Calculated properties

Ni2AuSn2Sb2(10-11) slab in R-3m, slab thickness = 11.0 Å | r²SCAN | computed bandgap: 0.00 eV
LuNi2Al5 in Immm | GGA-PBEsol | volume per atom: 15.7 Å³/atom